At the r2SCAN meta-GGA level, a Ga atom (bonded to 4 O; 3.18 Å from the defect) at interstitial H (charge -1; as H on metal; nearest metals Ga at 1.6 Å, Zn at 1.8 Å, Ga at 2.9 Å, Ga at 3.2 Å and Zn at 3.2 Å) in a-Ga-Zn-O (cation ratio Ga:Zn = 2:1) (remark: not checked against measurements; a learned potential made the glass; usually not the lowest form at this charge; without the cell's charged background, about 0.2 eV higher per unit of positive charge; with the core hole its sign may differ) shows an initial-state Ga 1s binding-energy shift (relative to its element's mean in the defect-free film) of -0.42 eV and an initial-state Ga 1s binding-energy shift (relative to the same atom without the defect) of -0.29 eV.
According to HSE06 on r²SCAN geometries, Si3Ge in the P-4m2 structure with 2.08% substitution of Si by Be (7.5×10²⁰ cm⁻³) (chemically ordered alloy, supercell of neutral dopants, mm2 dopant site with 2 Si and 2 Ge nearest neighbors, lattice constants from undoped r2SCAN, SOC not included) (remark: this method missed its lab check; another form is close in energy, and other methods may prefer it) has a computed change in the band gap (undoped host with as many holes in jellium) of -0.019 eV, an optical effective mass (undoped host with as many holes in jellium) of 0.371 m_e and a unscreened plasma energy (undoped host with as many holes in jellium) of 2.37 eV.
At the TASK on r²SCAN geometries level, In2O3 (Ia-3) with Te on 3.12% of the In sites (9.5×10²⁰ cm⁻³) (periodic array of neutral dopants, site beside 6 O, at the undoped r2SCAN lattice, site symmetry 3, no spin-orbit coupling) (remark: not checked against measurements; another form is close in energy, and other methods may prefer it; one dopant per cell can't show mixed charge states) shows a number of free electrons per dopant of 1.
At the r²SCAN on HSE06 geometries level, a C substitutional on Al next to a C substitutional on Al in alpha-alumina in R-3c, No. 167 (charge +3, spin 1/2, about C1 symmetry, nucleus: Al with 6 O at 1.81 to 2.19 Å, 1.9 Å from the atom with the most spin) shows a quadrupole coupling eQVzz/h of ²⁷Al of -4.92 MHz and a net spin on the atom (in its Voronoi cell) of -0.005 electrons.
According to RPBE, a Se substitutional on S next to H in an interstitial position in molybdenite (molybdenum disulfide) in P6_3/mmc, No. 194 (2H polytype, at the measured lattice, charge 0, C1 symmetry, local vibrational mode: the 3rd highest of 3, a bend or wag of H across its bond to S) has a harmonic wavenumber of 486 cm-1.
At the r2SCAN meta-GGA level, a Ge substitutional on In next to a Zn substitutional on In in bixbyite indium oxide in Ia-3, No. 206 (charge 0, on the In site with 6 O at 2.18 Å and the In site with 6 O at 2.13 to 2.23 Å, atom: Ge with 6 O at 1.88 to 2.00 Å, part of the defect) shows a Bader charge of Ge (ground state) of 2.46 e.
According to r2SCAN meta-GGA, an O atom (bonded to 3 In at 2.03 to 2.18 Å) in amorphous In-Zn oxide (In:Zn = 2:1) (defect-free, quenched sample 5) (remark: such values missed their lab check; a learned potential made the glass) has a quadrupole coupling C_Q of ¹⁷O of 2.60 MHz and a field-gradient asymmetry η of 0.69.
At the HSE06 ΔSCF on r²SCAN geometries level, a Ga atom (neighbours O at 1.88, 1.88, 1.95, 2.02 and 2.08 Å; nearest metal Ga at 2.78 Å; 3.63 Å from the defect) at an O vacancy (charge +2; the missing O was bonded to 1 In and 3 Ga; nearest metals In at 2.0 Å, Ga at 2.3 Å, Ga at 2.3 Å, Ga at 2.6 Å and Ga at 3.4 Å) in amorphous indium gallium zinc oxide with an atomic ratio of In:Ga:Zn = 1:2:1 (remark: not checked against measurements; a learned potential made the glass; includes a lasting rearrangement of the glass; without the cell's charged background, about 0.2 eV higher per unit of positive charge) shows a core-level Ga 2p binding-energy shift (relative to its element's mean in the defect-free film) of 0.56 eV.
At the r2SCAN meta-GGA level, Zn diffusion along the Σ5 (210)[001] symmetric tilt grain boundary in fcc Ir (remark: this method missed its lab check) shows an activation energy including any defect formation (along [001]) of 2.38 eV, an activation energy including any defect formation (along [1-20]) of 2.91 eV, an activation energy in the easiest direction minus the bulk's of -1.72 eV and an activation energy in the easiest direction minus the bulk's, plus the segregation energy of -1.93 eV.
According to ωB97M-V/SMD//B3LYP-D4, the scission by aqueous HF2⁻ of the Zr–N bond in a ZrF3-NHZr(OH)3 cluster modeling the oxidized surface of zirconium nitride (1 M etchant, 3 more waters treated explicitly, bond from the metal to the incoming group forms first) (remark: this method missed its lab check; the metal has fewer neighbors than in many solids, so may react far more easily than its film; the metal may hold too few waters; ωB97M-V's barriers on metals are below measured ones; forms with a further bridge, which can be much lower, were left out) has a gas-phase electronic part of the Gibbs energy barrier at 25 °C of 153.4 kJ/mol, a continuum solvation part of the Gibbs energy barrier at 25 °C of -85.4 kJ/mol, a zero-point part of the Gibbs energy barrier at 25 °C of -7.1 kJ/mol, a thermal enthalpy part of the Gibbs energy barrier at 25 °C of 0.5 kJ/mol and an entropic (-TΔS) part of the Gibbs energy barrier at 25 °C of -0.6 kJ/mol.
According to r2SCAN meta-GGA, a Ge substitutional on Al next to a native N interstitial in wurtzite aluminum nitride (charge -2, Cs symmetry, local vibrational mode: the 2nd highest of 2) (remark: may lie within the host's longitudinal optical band) has an isotope shift of the harmonic wavenumber (¹⁵N in place of ¹⁴N at the defect's N) of -12.9 cm-1.
At the HSEsol level, a Pd substitutional on Sn in rutile tin dioxide (most stable configuration of each charge state) (remark: not checked against measurements) shows a relaxation volume (charge 0) of -4.9 Å³, a slope of the formation energy with tensile biaxial strain in the (001) plane (charge 0) of 84 meV/% and a slope of the formation energy with tensile strain under uniaxial stress along [100] (charge 0) of 17 meV/%.
At the rev-vdW-DF2//r²SCAN+rVV10 level, a neutral Pb atom on Si's site in H-covered Si(001)-2×1, strained by −1.5% in its plane (2.29 nm² cell) (remark: r2SCAN+rVV10 missed its lab check) shows a segregation energy from the ninth atomic layer to the top atomic layer (negative if favourable) of -0.25 eV, a segregation energy from the ninth atomic layer to the second atomic layer (negative if favourable) of -0.29 eV, a segregation energy from the ninth atomic layer to the third atomic layer (between the dimer rows) (negative if favourable) of -0.29 eV, a segregation energy from the ninth atomic layer to the third atomic layer (under a dimer row) (negative if favourable) of 0.01 eV, a segregation energy from the ninth atomic layer to the fourth atomic layer (between the dimer rows) (negative if favourable) of -0.25 eV and a segregation energy from the ninth atomic layer to the fourth atomic layer (under a dimer row) (negative if favourable) of 0.17 eV.
At the PBEsol + harmonic transition-state theory on rescaled r²SCAN geometries and vibrations level, F diffusing interstitially in niobium nitride (NbN) in P-6m2, No. 187 (least favorable direction for diffusion, contained in the (001) plane) (remark: not checked against measurements) shows a log10 of the diffusivity in m²/s (100 °C) of -59.0, a log10 of the diffusivity in m²/s (400 °C) of -35.2, a log10 of the diffusivity in m²/s (800 °C) of -24.2, an activation energy of diffusion (Arrhenius slope at 400 °C) of 3.95 eV and a log10 of the diffusion prefactor D0 in m²/s (400 °C) of -5.7.
At the r²SCAN with HSE06 band edges level, Ar in an interstitial position in ordered Sc0.125Al0.875N in Cm, No. 8 (ordered alloy, under the most favorable growth conditions for the defect, Δμ_Ar = 0 eV relative to the elemental phase) (remark: a lower state may be missing; the guest may have taken a host atom's site; an unsure finite-size correction; not converged with the cell's size; not checked against measurements) shows a formation energy with Fermi level at valence band top (charge +3) of 4.08 eV.
According to RPBE//r²SCAN+rVV10, the etch step *TaCl2 + *Cl → TaCl3(g) (the Ta is an adatom, and takes Cl from the terrace) on Ta(110) + 0.8 Cl nm⁻² (terrace) (periodic surface cell, 1.23 nm² in area) (remark: not checked against measurements; a structure isn't fully relaxed; its electronic state is in doubt) has a reaction energy (to the adsorbed products, before desorption) of 0.56 eV and a desorption energy of the gaseous product of 3.23 eV.